First-principles data

Crystal	Symmetry	Case	Functional	Defect formation energy [eV]
monoclinic praseodymium uranium nitride (Pr3UN4)	P2/c	V_N^{0}, N-rich	r2SCAN+rVV10	4.05
trigonal hafnium zirconium carbide (Hf2ZrC3)	P-3m1	V_C^{0}, C-rich	r²SCAN	1.22
cubic copper nickel telluride (CuNi2Te4)	Fd-3m	V_Te^{0}, Te-rich	r²SCAN	1.43
MgFeCrO4	Imma	neutral O vacancy, O-rich	r2SCAN+U	5.11
Zr3Al4C6	R-3m	neutral Al vacancy, Al-rich	r²SCAN	2.98
orthorhombic zirconium tungsten nitride (Zr3WN6)	Cmc21	V_N^{0}, N-rich	r²SCAN	2.93
rhombohedral Sr2NiRh intermetallic	R3m	V_Sr^{0}, Sr-rich	r²SCAN	2.57
Ti6SiN4	Cmcm	neutral N vacancy, N-rich	r²SCAN	3.31